{"formula": "(110)-oriented rock salt ZnO surface", "case": "9.2 Å thick layer", "xc": "PBE+D3", "remark": "doubtful: it includes the strain energy of another functional's geometry", "surface energy σ [J m⁻²]": 1.8}
{"formula": "CsAu3S2", "sg": "No. 164", "xc": "rev-vdW-DF2", "theoretical band-gap energy [eV]": 2.3}
{"formula": "CoCu3", "sg": "No. 221", "xc": "RPBE", "formation energy [eV atom⁻¹]": 0.2}
{"formula": "WGeSi", "sg": "I4mm", "case": "(110) surface, 9.3 Å film", "xc": "PET-MAD-S 1.6 (machine-learned potential)", "surface energy σ [J m⁻²]": 1.8}
{"formula": "(11-20)-oriented PdFe surface", "sg": "No. 166", "case": "8.1 Å thick layer", "xc": "EAM (force field)", "surface energy σ [J m⁻²]": 1.8}
{"formula": "Fe2As", "sg": "P4/nmm", "case": "Pt substituting for Fe (12-fold site), 1 in 16", "xc": "PBEsol", "substitution energy E_sub [eV]": 0.6}
{"formula": "(11-20)-oriented Mo3Ru3Co surface", "sg": "No. 160", "case": "6.7 Å thick layer", "xc": "LDA", "theoretical band-gap energy [eV]": 0.0}
{"formula": "Sr2GaAl2Ge", "sg": "No. 25", "case": "Va(Al)[0] (next to 2 Ga and 1 Ge), 24-atom supercell, referenced to the pure elements", "xc": "PBEsol", "formation enthalpy [eV]": 1.5}
{"formula": "ordered Zr1.5Ti0.5N", "sg": "No. 38", "case": "Va(Zr)[0] (site 1 of 2), 24-atom supercell, referenced to the pure elements", "xc": "PET-OMat-S (machine-learned potential)", "formation enthalpy [eV]": 3.3}
{"formula": "Sc3BIn", "sg": "No. 166", "case": "C(B), on 1 of 7 sublattice sites", "xc": "PBE", "substitution energy E_sub [eV]": -1.4}
{"formula": "stishovite (SiO2)", "sg": "No. 136", "case": "(100) facet, 14.7 Å thick layer", "xc": "revPBE", "remark": "doubtful: it includes the strain energy of another functional's geometry", "surface energy σ [J m⁻²]": 0.8, "lab value": "SiO2 (phase not stated): mean surface energy = 0.307 J/m² (silica)"}
{"formula": "(11-20)-oriented wurtzite ZnS surface", "case": "5.8 Å thick layer", "xc": "PBE+D3", "VBM depth below vacuum [eV]": 6.3, "lab value": "ZnS (phase not stated): ionisation energy = 7.5 eV (photothreshold)"}
{"formula": "ordered Ge1.5Si1.5N4", "sg": "No. 174", "case": "Va(N)[0] (next to 2 Ge and 1 Si), 28-atom host supercell", "xc": "PBE", "theoretical widest band gap in the vicinity of the Fermi level [eV]": 1.013, "theoretical highest occupied to lowest unoccupied eigenvalue gap [eV]": 0.000}
{"formula": "Ti2CGe MAX phase", "sg": "No. 194", "xc": "r2SCAN", "lattice constant a [Å]": 3.088, "cell length c [Å]": 12.91, "lab value": "a = 3.07, c = 12.93 Å (MAX phase)"}
{"formula": "ordered Al0.75Ga0.25As", "sg": "No. 215", "xc": "PET-OMAD-S (machine-learned potential)", "maximum zone-centre vibrational frequency of the computational cell [cm⁻¹]": 362.4, "formation energy referenced to the F-43m phases of GaAs and AlAs [meV per atom]": 3.034}
{"formula": "SnZr3O4F6", "sg": "Fm-3m", "xc": "SevenNet-0 (machine-learned potential)", "volume per atom [Å³ per atom]": 12}
{"formula": "MnCo3", "sg": "No. 221", "xc": "MEAM (force field)", "VRH shear modulus G [GPa]": 73.22, "VRH Young's modulus [GPa]": 194.7, "ΔE_mix vs. Fm-3m Mn and Fm-3m Co [meV per atom]": -76.13, "VRH Poisson's ratio": 0.329, "longitudinal sound velocity vl (polycrystalline) [km/s]": 5.777, "transverse acoustic velocity vT in polycrystalline form [km/s]": 2.916}
{"formula": "(111)-oriented fluorite-type CoSi2 surface", "sg": "No. 225", "case": "18.6 Å thick layer", "xc": "PBE", "electron work function [eV]": 5.1, "lab value": "CoSi2 (Fm-3m): work function = 4.4 eV"}
{"formula": "HfSnS3Se", "sg": "Cm", "xc": "MACE-MPA-0 (machine-learned potential)", "remark": "doubtful: it includes the strain energy of another functional's geometry", "formation energy [eV atom⁻¹]": -0.9}
{"formula": "(110)-oriented Hf2RuNi surface", "sg": "No. 123", "case": "6.7 Å thick layer", "xc": "PET-OMat-S (machine-learned potential)", "surface energy σ [J m⁻²]": 1.7}
{"formula": "CdZn2In2O6", "sg": "No. 160", "case": "Zn(In)[0] (5-fold site), 44-atom supercell, referenced to the pure elements", "xc": "optB88-vdW", "remark": "doubtful: it includes the strain energy of another functional's geometry", "formation enthalpy [eV]": 1.1}
{"formula": "(001)-oriented Fe surface", "sg": "No. 225", "case": "3.6 Å thick layer", "xc": "PBEsol", "nearest-neighbor distance averaged over all atoms [Å]": 2.406, "separation of the film's two opposite outermost atomic planes [Å]": 1.871, "smallest interatomic separation [Å]": 2.406}
{"formula": "YInScAlN4", "sg": "Cm", "xc": "r2SCAN", "remark": "doubtful: it includes the strain energy of another functional's geometry", "formation energy [eV atom⁻¹]": -1.2}
{"formula": "CsRbSnCl6", "sg": "F-43m", "xc": "HSE06@PBE", "theoretical band-gap energy [eV]": 3.9}
{"formula": "ordered Zr0.25Ti0.75O2", "sg": "No. 3", "case": "Ti(i)[0], 24-atom host supercell", "xc": "r2SCAN", "maximum atomic displacement in the host lattice [Å]": 0.221}
{"formula": "(11-20)-oriented ordered GaP0.25As0.75 surface", "sg": "No. 160", "case": "8.0 Å thick layer", "xc": "PBE", "electron affinity (EA) [eV]": 3.9}
{"formula": "ordered Sn0.75Si0.25C", "sg": "No. 215", "xc": "PBEsol", "average electronic part of the relative permittivity": 9.273, "n_avg (long-wavelength limit, mean over directions)": 3.045, "refractive index difference ne − no": 0.000}
{"formula": "NiAs-type NiTe", "sg": "P63/mmc", "case": "neutral H interstitial, 32-atom cell", "xc": "PBEsol", "maximum atomic displacement in the host lattice [Å]": 0.352}
{"formula": "InAlSe2", "case": "sheet", "xc": "PBE", "remark": "doubtful", "VBM depth below vacuum [eV]": 5.7}
{"formula": "(0001)-oriented WCoAl surface", "sg": "No. 151", "case": "6.4 Å thick layer", "xc": "PBE", "remark": "doubtful: it includes the strain energy of another functional's geometry", "surface energy σ [J m⁻²]": 1.6}
{"formula": "(0001)-oriented beta-Si3N4 surface", "sg": "No. 176", "case": "5.8 Å thick layer", "xc": "PET-OMAD-S (machine-learned potential)", "surface energy σ [J m⁻²]": 2.7, "lab value": "Si3N4 (phase not stated): mean surface energy = 1.8 J/m² (powder, clean, not oxidised)"}
{"formula": "W2CSi", "sg": "P-6m2", "case": "(11-20) surface, 8.9 Å film", "xc": "PBE", "electron work function [eV]": 4.5}